Calculated properties

orthorhombic Ba(H$_2$PO$_2$)$_2$ (space group Ccce) was studied in r2SCAN+rVV10 shifted to the HSE06 gap, where its index of refraction along a at a wavelength of 589 nm equals 1.66, its refractive index along the b axis at 589 nm equals 1.65 and its n (E ∥ c, λ = 589 nm) equals 1.65. Within r2SCAN shifted to the HSE06 gap, Pb2InTaO6 (space group C2/m) is found to have a refractive index along the b axis at 589 nm of 2.43, a refractive index at 589 nm for light polarized nearly perpendicular to the ab plane of 2.44 and a principal refractive index at 589 nm (4° from a) of 2.47. monoclinic SrCrO(AsO$_4$) (space group C2/c) was studied in r2SCAN+U shifted to the HSE06 gap, where its principal refractive index at 589 nm (axis close to the bc-plane normal) equals 1.86, its refractive index along the b axis at 589 nm equals 1.90 and its n(589 nm) at 8° from c equals 2.03. Within r2SCAN+U shifted to the HSE06 gap, MnGaO3 (space group Cmcm) is found to have an index of refraction along a at a wavelength of 589 nm of 2.29, a refractive index along the b axis at 589 nm of 2.01 and a n (E ∥ c, λ = 589 nm) of 2.04. Within r2SCAN shifted to the HSE06 gap, monoclinic La$_2$MgTiO$_6$ (space group C2/m) is found to have an index of refraction for 589 nm light polarized perpendicular to the bc-plane of 2.15, a refractive index along the b axis at 589 nm of 2.16 and a n (E ∥ c, λ = 589 nm) of 2.20. Within r2SCAN shifted to the HSE06 gap, Na5Sm4Si4O16F (space group I-4) is found to have a refractive index at 589 nm (E ⊥ c) of 1.73 and a n (E ∥ c, λ = 589 nm) of 1.72. Within r2SCAN+rVV10 shifted to the HSE06 gap, rhombohedral Cd$_5$Te$_4$S (space group R3m) is found to have a refractive index at 589 nm (E ⊥ c) of 2.84 and a n (E ∥ c, λ = 589 nm) of 2.85. triclinic AuN₂Te (space group P1̄) was studied in r2SCAN shifted to the HSE06 gap + spin-orbit coupling, where its n(589 nm) at 30° from c equals 2.27, its principal refractive index at 589 nm (17° from a) equals 3.36 and its n (λ = 589 nm, E at 32° to b) equals 3.01.